Simulation summary

compound & space group & case & theory & remark & result & expt. \\
\hline
gaseous PtBr3⁻ & - & singlet, anion of: platinum tribromide & ωB97X-D3(BJ) & - & harm. freq. (mode 1/6, ascending) 63 cm-1; harm. freq. (mode 2/6, ascending) 83 cm-1; harm. freq. (mode 3/6, ascending) 83 cm-1; harm. freq. (mode 4/6, ascending) 221 cm-1; harm. freq. (mode 5/6, ascending) 254 cm-1; harm. freq. (mode 6/6, ascending) 278 cm-1 & - \\
dangling bond on a silicon atom with two nitrogen and one oxygen nearest neighbors, in the vicinity of the Si$_4$O$_5$N$_2$/Si(001) interface & - & 4.1 Å into the amorphous Si4O5N2 from interface 1, total charge 0, reaction: Si• + HCl → Si-Cl + H & LC-ωPBE & one path at one site in one model; the released atom ends up bonded, not free; not checked against measurements & forward activation energy 0.15 eV & - \\
amorphous InGaZnO4 of low density (4.75 g/cm³) & - & O atom (bonded to 1 In and 2 Ga; 2.95 Å from the defect) at an O vacancy holding two H (charge 0; as two H on metals; the missing O was bonded to 1 In and 3 Zn; nearest metals Zn at 1.9 Å, In at 2.0 Å, Zn at 2.1 Å, Zn at 2.9 Å and Zn at 3.1 Å) & DFT (r2SCAN) & not checked against measurements; a learned potential made the glass; with the core hole its sign may differ & initial-state O 1s binding energy relative to the average for oxygen in the defect-free film 0.28 eV; defect-induced initial-state shift in the O 1s binding energy of the same atom -0.06 eV & - \\
P-4m2 Si$_3$Ge doped with 1.5×10²¹ cm⁻³ Al (4.17% of the Si sites) & - & ordered alloy, periodic array of neutral dopants, site beside 2 Si and 2 Ge, at the undoped r2SCAN lattice, site symmetry mm2, no spin-orbit coupling & LAK on r2SCAN geometries & not checked against measurements; another form is close in energy, and other methods may prefer it & Fermi velocity relative to that of the undoped band, corrected for supercell zone folding 0.98; Fermi-surface spectral weight of the unfolded band 78 %; aluminum admixture in the band at the Fermi energy 6.0 %; wavefunction weight of the undoped band on the replaced atom at k$_F$ 2.8 % & - \\
CHCHCHCCH adsorbed on Ru(10-11) & - & - & r2SCAN+rVV10//rev-vdW-DF2 & the same calculation in rev-vdW-DF2 missed its lab check & formation energy relative to CH$_4$(g) and H$_2$(g) 3.93 eV & - \\
Mo(PF$_3$)⁺ + PF$_3$ + 2e⁻ channel in electron ionization of gas-phase Mo(PF$_3$)$_2$ & - & - & B2GP-PLYP-D3(BJ)//ωB97X-D3(BJ) & not checked against measurements; a ground state's spin is unsure & thermochemical threshold E$_{th}$(0 K) 7.99 eV & - \\
amorphous In-Ga mixed oxide with a molar In-to-Ga ratio of 1:5 & - & O atom (bonded to 3 Ga; 1.87 Å from the defect) at an O vacancy holding one H (charge -1; as H on metal; the missing O was bonded to 3 Ga; nearest metals Ga at 1.6 Å, In at 1.8 Å, Ga at 2.1 Å, Ga at 3.1 Å and Ga at 3.4 Å) & DFT (r2SCAN) & not checked against measurements; a learned potential made the glass; metals trap two of the electrons, and in HSE06 such forms are almost never as stable as charge +1; without the cell's charged background, about 0.2 eV higher per unit of positive charge; with the core hole its sign may differ & initial-state O 1s binding energy relative to the average for oxygen in the defect-free film -0.02 eV; defect-induced initial-state shift in the O 1s binding energy of the same atom 0.20 eV & - \\
gaseous GeMe2(OMe)2 & - & - & PBE0-D3(BJ) & - & dipole moment μ 0.88 D; energy of the highest occupied molecular orbital -7.59 eV; computed ΔE$_{HOMO}$-LUMO 7.32 eV; zero-point energy (ZPE) 413.0 kJ/mol; absolute entropy at 298 K (standard state) 448 J/(mol K); ω of the strongest IR band (harmonic) 1115 cm-1 & - \\
a shorted capacitor of polar (Pca21) Hf0.5Zr0.5O2 (001) between Mo(110) electrodes & - & 8 cation planes thick, ordered alloy, bcc Mo strained to fit the film, abrupt single-domain model, polarization counted from cubic fluorite, with 1/2 O removed and 1/2 N added for each outermost cation at its top interface, polarized toward the top interface, at the interface that the polarization points toward & r2SCAN+rVV10 & not checked against measurements & surface density of contacts between the film's Zr and the electrode's Mo 15.1 per nm²; minimum d(Zr–Mo) across the interface (film Zr, electrode Mo) 2.72 Å; average Zr(film)–Mo(electrode) bond length 3.18 Å; surface density of contacts between the film's Hf and the electrode's Mo 13.9 per nm²; minimum d(Hf–Mo) across the interface (film Hf, electrode Mo) 2.92 Å; average Hf(film)–Mo(electrode) bond length 3.20 Å & - \\
interstitial F at the metastable form of the coincidence interface of Si-terminated NiSi2(111) with O-terminated α-quartz SiO2(0001) & - & one solute atom per 0.88 nm², matched at 7:4 surface cells, rotated by 19.1°, SiO2 strained by 2.4% and 2.4% & DFT (r2SCAN) & not checked against measurements; an idealized interface, with no sites tried inside the SiO2; the partner has distorted; the clean interface may be only metastable; the fracture surfaces are metastable; the conductor would break within itself first; the bare oxygen-rich face may have a lower form & E$_{seg}$^FS, interstitial solute from bulk NiSi$_2$ to the NiSi$_2$ fracture surface (negative = bound) -4.28 eV & - \\
bare (0001) surface of α-Al$_2$O$_3$ & - & ordered monolayer of the amine C10H6F17N (R-NH2 → RNH2*, R = 1H,1H,2H,2H-perfluorodecyl), 2.04 molecules per nm², 2 per cell & rev-vdW-DF2 & - & number of gauche defects in the chains 0 per cell; ⟨N$_{bonds}$⟩ (molecule–surface) 1 per molecule; average N–Al bond length (molecule–surface) 1.98 Å & - \\
bare Cu(111) & - & reaction pyridine → C5H4N* + H* (by C-H scission), 0.88 nm² cell, gas at 10 Pa & transition-state theory on optB88-vdW//r2SCAN+rVV10 & r2SCAN+rVV10 missed its lab check on sticking probabilities; assumes that the H is carried off & log10 of the net rate per site in s⁻¹ at 150 °C, for this reaction in the absence of competing ones -3.8; log10 of the net rate per site in s⁻¹ at 250 °C, for this reaction in the absence of competing ones -3.0; log10 of the net rate per site in s⁻¹ at 350 °C, for this reaction in the absence of competing ones -2.4; log10 of the net rate per site in s⁻¹ at 450 °C, for this reaction in the absence of competing ones -2.0 & - \\
α-quartz SiO2(0001) with 9.7 F per nm² & - & recoil ejection of SiF2 from the surface, kick along the outward normal to the group SiF2 as a whole, which has 2 Si-O bonds to the surface and whose Si lies 1.29 Å below the highest atom, 1.44 nm² cell at 0 K, one trajectory after a recoil of 17.83 eV & r2SCAN molecular dynamics & may be off, as the trajectory didn't conserve energy well & force on SiF$_2$ at 7.5 fs (positive back toward the surface) 8.28 eV/Å; force on SiF$_2$ at 16.46 fs (positive back toward the surface) 9.39 eV/Å; force on SiF$_2$ at 26.15 fs (positive back toward the surface) 9.30 eV/Å; force on SiF$_2$ at 42.21 fs (positive back toward the surface) 6.28 eV/Å; force on SiF$_2$ at 79.44 fs (positive back toward the surface) -1.04 eV/Å; force on SiF$_2$ at 157.06 fs (positive back toward the surface) -1.02 eV/Å & - \\
one N atom replacing one O atom in amorphous In-Ga-Zn oxide (In:Ga:Zn atomic ratio 2:3:1) & - & - & DD-PBE0 & a learned potential made the glass; not checked against measurements, and a related check on crystals missed; a single hole may be bound too weakly & σ[ε(+1/0)], site-to-site 0.52 eV; σ[ε(0/-1)], site-to-site 0.24 eV; standard deviation σ of the site-resolved (+1/0) charge-state transition levels referenced to the valence-band maximum 0.47 eV; standard deviation σ of the site-resolved (0/-1) charge-state transition levels referenced to the valence-band maximum 0.30 eV & - \\
gaseous SiI(NMe2) & - & name: (dimethylamido)iodosilicon & CCSD(T)//ωB97X-D3(BJ) & not checked against measurements & vertical ionisation energy (VIE) 8.55 eV; IP_ad 8.23 eV; vertical EA 0.12 eV; adiabatic electron affinity EA_ad 0.68 eV; anion vertical electron detachment energy (VEDE) 1.46 eV & - \\
Ge-doped rutile TiO$_2$ (1 Ge replacing Ti in 8 formula units) & - & (110) film at +2% biaxial strain, space group C2/m & r2SCAN+rVV10 & not checked against measurements; for one orientation of the dopants & energy of the strained cell relative to the stress-free cell 37.7 meV per formula unit; average biaxial stress (+ tensile, − compressive) 8.8 GPa & - \\
gaseous AlPhCl2 & - & name: dichloro(phenyl)aluminium & ωB97M-V without VV10//ωB97X-D3(BJ) & - & permanent dipole moment 2.50 D & - \\
B_Nb defect 0.7 Å beneath the Si-terminated (10$\bar{1}$2) surface of NbSi$_2$ & - & B relaxes off the site & rev-vdW-DF2 & this method missed its lab check on pure metals; metastable, as the impurity lies over 1 eV lower away from the site; reference state: metastable, as the impurity lies lower away from the site & segregation energy ΔE$_{seg}$ referenced to a like site 4.1 Å beneath the surface (negative values favour this site) -1.56 eV & - \\
amorphous In-Zn mixed oxide with a molar In-to-Zn ratio of 1:1 & - & O atom (bonded to 2 In and 2 Zn; 2.89 Å from the defect) at an O vacancy (charge 0; the missing O was bonded to 1 In and 3 Zn; nearest metals Zn at 1.4 Å, Zn at 1.8 Å, Zn at 1.9 Å, In at 2.3 Å and Zn at 3.0 Å) & DFT (r2SCAN) & such values missed their lab check; a learned potential made the glass & oxygen-17 quadrupolar coupling C_Q -2.25 MHz; EFG asymmetry parameter η 0.69 & - \\
SiH2Cl adsorbed on Si-terminated tetragonal MoSi2(112) precovered with 4.0 N(CH3)2 per nm² & - & 1.24 nm² cell & rev-vdW-DF2 & - & net adsorbate charge (Bader partitioning of the electron density) -0.18 e; work function change upon adsorption, ΔΦ 0.38 eV; highest-frequency harmonic mode of the adsorbate 2162 cm-1 & - \\
the gas-phase dissociation LiI⁻ → Li + I⁻ & - & - & ωB97M-V//ωB97X-D3(BJ) & not checked against measurements & dissociation energy D_0 1.15 eV & - \\
InP (indium monophosphide) & - & P-on-In antisite defect, charge +2, atom: In with 4 P at 2.54 to 2.68 Å, 4.1 Å from the defect & PBEsol ΔSCF on r2SCAN geometries & such values missed their lab check, which had only other elements; one k-point can split like atoms by about 0.3 eV & E$_B$(In 3d) − E$_B$(In 3d, perfect crystal) 0.53 eV & - \\
free pair of neutral carbon and molybdenum atoms & - & lowest electronic state found, head-on collision, by centre-of-mass energy & scalar-relativistic CCSD(T) & not checked against measurements & distance of closest approach at 1 eV 1.297 Å; distance of closest approach at 3 eV 1.254 Å; distance of closest approach at 10 eV 1.154 Å; distance of closest approach at 30 eV 1.008 Å; distance of closest approach at 100 eV 0.809 Å; distance of closest approach at 300 eV 0.606 Å & - \\
hafnon (hafnium(IV) silicate) & - & oxygen–silicon divacancy, charge -2 & DFT (r2SCAN) & such values missed their lab check & O 1s E$_B$(defective) − E$_B$(pristine) in the initial-state picture for an atom 2.0 Å from the defect centre -2.00 eV; initial-state O 1s core-level binding-energy shift relative to the perfect crystal, averaged over 2 atoms 2.2 Å from the defect center -2.48 eV; initial-state O 1s core-level binding energy shift relative to the pristine crystal, averaged over 2 atoms at 3.0 Å from the defect center (lower value of 2 inequivalent site types at that distance) -0.52 eV; O 1s BE(defective) − BE(pristine), initial state only, 3-atom mean for the higher-valued of 2 kinds of site at 3.0 Å from the defect centre -0.15 eV; Si 2p E$_B$(defective) − E$_B$(pristine) in the initial-state picture for an atom 3.3 Å from the defect centre -0.38 eV; O 1s E$_B$(defective) − E$_B$(pristine) in the initial-state picture for an atom 3.5 Å from the defect centre -0.62 eV & - \\
Nb (columbium) & - & - & RPBE & - & a-axis lattice constant 3.329 Å & a = 3.307 Å (bcc) \\
second transition state in the aqueous cleavage of the Ge-Ge bond of GeH(GeH3)2-GeH3 (a cluster model of germanium) by F⁻ & - & 3 further explicit waters, etchant at 1 mol/L, direct path with no adduct; at this point: Ge-O forms and H transfer & B3LYP-D4/C-PCM & - & distance between the central Ge and the leaving Ge 4.307 Å; imaginary frequency magnitude 1378 cm-1; d(Ge–O) of the forming bond 2.147 Å; ∠(forming bond, bond to LG) 43 ° & - \\
organosilicate glass (SiCOH) with 25% of its bridges as Si-CH$_2$-Si (Si$_{32}$C$_{16}$O$_{48}$H$_{32}$ model) & - & reaction Si-O + HCl → Si-Cl + H-O of one molecule with one Si-O bond, at one 1.63 Å bond picked as typical, with the attacked Si bonded to 3 O and 1 C, and the leaving O to 2 Si at an angle of 140° to the bond & r2SCAN on r2SCAN+rVV10 geometries & not checked against measurements; the glass is a bond-switching model & energy of the unreacted molecule adjacent to the bond vs. the isolated molecule and guest-free glass -0.11 eV & - \\
F-terminated Si(110) (one F per surface Si atom) & - & etch step (*Si)(*SiF)2SiF + H(g) → (*SiF)2SiHF + *Si• (H• breaking the Si-Si back bond), 1.25 nm² cell & r2SCAN+rVV10 & not checked against measurements & reaction energy ΔE$_r$ (product relative to isolated reactants) -0.99 eV & - \\
hydrogen-terminated 4H-SiC(0001) with one Si-H bond per top-layer Si atom & - & etch step (*C)3SiF + HF(g) + H2O(g) → (*C)2SiF2 + *CH + H2O(g) (HF breaking the Si-C back bond, with H2O as the proton's relay), 0.98 nm² cell & r2SCAN+rVV10 & this method missed its lab check on barriers; on the hexagonally stacked one of this polytype's two terraces; the saddle covers only part of the step & activation barrier relative to the adsorbed reactants 2.99 eV; saddle-point energy relative to the separated-reactant asymptote 2.21 eV; E$_a$,rev (from adsorbed products) 1.64 eV; overall reaction barrier, taken as the greatest climb from any state to a later one on the energy profile including desorption 2.99 eV & - \\
an isolated pair of neutral Ge and Pd atoms & - & lowest electronic state found, relative to the separate atoms & scalar-relativistic ωB97M-V & not checked against measurements & pair potential V(r) at r = 0.3 Å 9155.7 eV; pair potential V(r) at r = 0.35 Å 6112.4 eV; pair potential V(r) at r = 0.4 Å 4266.7 eV; pair potential V(r) at r = 0.45 Å 3083.4 eV; pair potential V(r) at r = 0.5 Å 2200.0 eV; pair potential V(r) at r = 0.6 Å 1166.8 eV & - \\
VN (vanadium(III) nitride) & #187 & W at an interstitial site & optB86b-vdW on r2SCAN geometries & not checked against measurements; it pushes an atom of V off its site & solution energy of W relative to bulk W 10.41 eV & - \\
non-crystalline HfO$_2$ with 6.7 surface OH groups per square nanometer & - & (cyclopentadienyl)tris(dimethylamido)hafnium adsorbed on a full inhibitor layer of acetylacetone (enol) (bound by Hacac + OH* → C5H7O2* + H2O; 3.3 per nm²), less one molecule per cell,, 1.19 nm² cell & rev-vdW-DF2//r2SCAN+rVV10 & not checked against measurements; one patch of a glass that a learned potential made & molecular ΔE$_{ads}$ (negative for binding) -0.64 eV & - \\